ε-dititanium nitride in P42/mnm | PBEsol | near-Fermi-level density of states (DOS, window half-width ≈ 0.2 eV): 0.485 states/eV per atom
orthorhombic Ti2Al2CN in Imm2 | PBEsol | near-Fermi-level density of states (DOS, window half-width ≈ 0.2 eV): 0.473 states/eV per atom
LiGaGe in P63mc, (11-20) surface, 8.4 Å film | SCAN (remark: doubtful) | near-Fermi-level density of states (DOS, window half-width ≈ 0.2 eV): 0.095 states/eV per atom
1T-vanadium(IV) telluride in P-3m1, sheet, thickness 1 layer | PBE+D3(BJ) | near-Fermi-level density of states (DOS, window half-width ≈ 0.2 eV): 0.617 states/eV per atom | electron spin polarization in an energy window around EF: -18.67 % | largest local magnetic moment (spin contribution): 0.750 Bohr magnetons
2H-tantalum disulphide in P63/mmc, sheet, 5-layer stack | PBE+D3(BJ) | near-Fermi-level density of states (DOS, window half-width ≈ 0.2 eV): 0.746 states/eV per atom
Fe (elemental iron), (110) film, film thickness ~10 Å | WC | near-Fermi-level density of states (DOS, window half-width ≈ 0.2 eV): 1.167 states/eV per atom | electron spin polarization in an energy window around EF: 15.25 % | largest local magnetic moment (spin contribution): 2.521 Bohr magnetons
cubic NiSi2 (nickel disilicide) in Fm-3m | LDA | near-Fermi-level density of states (DOS, window half-width ≈ 0.2 eV): 0.305 states/eV per atom | mean magnitude of the group velocity on the Fermi surface: 6.982 10⁵ m/s
rhombohedral PtAu in R-3m | PBEsol | near-Fermi-level density of states (DOS, window half-width ≈ 0.2 eV): 0.608 states/eV per atom | mean magnitude of the group velocity on the Fermi surface: 6.190 10⁵ m/s
monoclinic ZrTiSi2 in P21/m | PW91 | near-Fermi-level density of states (DOS, window half-width ≈ 0.2 eV): 0.293 states/eV per atom
tetragonal MgZrRuIn in P4mm | PBEsol | near-Fermi-level density of states (DOS, window half-width ≈ 0.2 eV): 0.516 states/eV per atom | mean magnitude of the group velocity on the Fermi surface: 4.156 10⁵ m/s
(11-20)-oriented trigonal AgCu2 surface in P-3m1, thickness t = 5.4 Å | r2SCAN | near-Fermi-level density of states (DOS, window half-width ≈ 0.2 eV): 0.389 states/eV per atom
(11-20)-oriented rhombohedral Fe2Ni2AsP surface in R-3m, thickness t = 3.7 Å | PBEsol | near-Fermi-level density of states (DOS, window half-width ≈ 0.2 eV): 0.625 states/eV per atom | electron spin polarization in an energy window around EF: -29.85 % | largest local magnetic moment (spin contribution): 2.093 Bohr magnetons
ZrCu2Cd in Fm-3m | PBE | near-Fermi-level density of states (DOS, window half-width ≈ 0.2 eV): 0.354 states/eV per atom | mean magnitude of the group velocity on the Fermi surface: 5.366 10⁵ m/s
(110)-oriented cubic titanium(II) hydride surface, thickness t = 7.7 Å | RPBE | near-Fermi-level density of states (DOS, window half-width ≈ 0.2 eV): 0.473 states/eV per atom
tetragonal ThGe2 (thorium digermanide) in I41/amd, (110) facet, thickness t = 7.1 Å | r2SCAN | near-Fermi-level density of states (DOS, window half-width ≈ 0.2 eV): 0.457 states/eV per atom
Ti4NbRu5 in P4/m, (101) surface, 5.6 Å film | PBEsol | near-Fermi-level density of states (DOS, window half-width ≈ 0.2 eV): 0.879 states/eV per atom
(100)-oriented orthorhombic IrAgSi2 surface in Pmn21, thickness t = 5.4 Å | rev-vdW-DF2 | near-Fermi-level density of states (DOS, window half-width ≈ 0.2 eV): 0.391 states/eV per atom
(001)-oriented orthorhombic dicobalt phosphide surface, thickness t = 6.5 Å | PBEsol | near-Fermi-level density of states (DOS, window half-width ≈ 0.2 eV): 1.349 states/eV per atom
CoNiAlAs in Pmc21, (010) surface, 5.7 Å film | AM05 | near-Fermi-level density of states (DOS, window half-width ≈ 0.2 eV): 0.700 states/eV per atom
trigonal GaAl3As4 in P-3m1 | r2SCAN | near-Fermi-level density of states (DOS, window half-width ≈ 0.2 eV): 0.247 states/eV per atom
MnP-type PdSi in Pnma, (100) surface, 5.6 Å film | PBE | near-Fermi-level density of states (DOS, window half-width ≈ 0.2 eV): 0.444 states/eV per atom
rock-salt zirconium(IV) carbide in Fm-3m | PBEsol | near-Fermi-level density of states (DOS, window half-width ≈ 0.2 eV): 0.153 states/eV per atom | mean magnitude of the group velocity on the Fermi surface: 5.634 10⁵ m/s
(110)-oriented orthorhombic ZrTiSi4 surface in F222, thickness t = 6.4 Å | r2SCAN | near-Fermi-level density of states (DOS, window half-width ≈ 0.2 eV): 0.494 states/eV per atom
InBi (indium monobismuthide), (100) film, ~10 Å thick, outermost Bi replaced by Sb | LDA (VWN) | near-Fermi-level density of states (DOS, window half-width ≈ 0.2 eV): 0.359 states/eV per atom
rock-salt ScN in Fm-3m | LDA (VWN) | near-Fermi-level density of states (DOS, window half-width ≈ 0.2 eV): 0.031 states/eV per atom
(001)-oriented tetragonal AuSn2 surface in I4/mmm, thickness t = 12.9 Å | PBEsol | near-Fermi-level density of states (DOS, window half-width ≈ 0.2 eV): 0.380 states/eV per atom
trigonal HfSeTe in P3m1, sheet, 3-layer stack | PBE+D3(BJ) | near-Fermi-level density of states (DOS, window half-width ≈ 0.2 eV): 0.216 states/eV per atom
TiMoSi2 in Imm2, (100) surface, 7.7 Å film | PBEsol | near-Fermi-level density of states (DOS, window half-width ≈ 0.2 eV): 0.604 states/eV per atom
Nb2CN in R-3m, (11-20) surface, 4.7 Å film | PBE | near-Fermi-level density of states (DOS, window half-width ≈ 0.2 eV): 0.570 states/eV per atom
TaNbAl6 in C2/m, (010) surface, 9.6 Å film | PBEsol | near-Fermi-level density of states (DOS, window half-width ≈ 0.2 eV): 0.447 states/eV per atom
(100)-oriented orthorhombic PtPdGeSi surface in Pmn21, thickness t = 3.6 Å | PBEsol | near-Fermi-level density of states (DOS, window half-width ≈ 0.2 eV): 0.582 states/eV per atom
(001)-oriented monoclinic WMo2Ge4Si2 surface in C2/m, thickness t = 12.5 Å | PBEsol | near-Fermi-level density of states (DOS, window half-width ≈ 0.2 eV): 0.474 states/eV per atom